| Formula | Space group | System | Method | Remark | WF [eV] |
|---|---|---|---|---|---|
| Pt2GeSi | P21/m | (010) surface, 7.3 Å film | DFT-LDA | - | 5.01 |
| ZrAsBr | - | S on the Br site (S_Br) in a sheet, on 1 of 12 sublattice sites | DFT-LDA | doubtful | 5.25 |
| monoclinic Sn4Ge3(001) surface | C2/m | film 18.5 angstroms in thickness | DFT (PBEsol) | - | 4.13 |
| MnZn | Pm-3m | (110) surface, 10.4 Å film | DFT (PBEsol) | - | 4.76 |
| orthorhombic MnAs (manganese arsenide) | Pnma | (100) face, film 8.1 angstroms in thickness | DFT (PBEsol) | - | 4.88 |
| FeSi-type RuSi | P213 | (001) surface, 7.0 Å film | HSEsol | doubtful: the k-mesh, or the interpolation on it, may be too coarse | 4.84 |
| orthorhombic Hf2TiN3(010) surface | Immm | film 4.5 angstroms in thickness | DFT (PBE) | - | 2.68 |
| tetragonal CoCuAl2(110) surface | P4/mmm | film 4.0 angstroms in thickness | PW91 | - | 4.53 |
| Ag2In3 | - | film with its surfaces parallel to the (0001) planes, thickness ~12 Å, Sb replacing the outermost In atoms | r²SCAN+rVV10 | doubtful | 4.44 |
| tetragonal PtAl(110) surface | P4/mmm | film 9.1 angstroms in thickness | DFT (PBE) | - | 4.79 |
| tetragonal NbAs (niobium arsenide) | I41md | (100) face, film 6.9 angstroms in thickness | DFT (r2SCAN) | - | 4.69 |
| trigonal CuFeOSe(11-20) surface | P3m1 | film 3.5 angstroms in thickness | DFT (PBE) | not the ground state | 5.25 |